LiPt6Mg (space group P4/mmm) | PET-OMAD-S (machine-learned potential) | VRH shear modulus G 87.13 GPa | aggregate Young's modulus Y (VRH) 224.9 GPa | C11 261.2 GPa | C12 136.0 GPa | C13 139.5 GPa | C33 259.6 GPa
KBaSnNbO6 (space group F-43m) | DFT-PBEsol | volume per atom 13.4 Å3/atom
In2SeS, sheet, -1.2% biaxial strain in its plane | PET-MAD-S 1.6 (machine-learned potential) | softest optical mode frequency at q = 0 (negative if unstable) 37.31 1/cm
Pb3Hf3C4Ge2 (space group P3m1) | r2SCAN+rVV10 | electronic DOS in a window of about ±0.4 eV centered on the Fermi energy 0.332 states/eV per atom
PdCeCd (space group P-62m), lattice parameters set to MgCePd values | DFT-r2SCAN (remark: doubtful: the run may have ended in a false, metastable or unconverged electronic or spin state) | net magnetization 0.29 μ_B/atom
CdAg (space group Fd-3m) | DFT-r2SCAN | electronic DOS in a window of about ±0.2 eV centered on the Fermi energy 0.247 states/eV per atom | Fermi-surface average of vF 15.26 10⁵ m/s
cubic antiperovskite SnCa3O | DFT-HSE06 | theoretical min. direct gap 0.447 eV
ZnMn4O8 (space group C2/m) | DFT-PBE | volume per atom 11.4 Å3/atom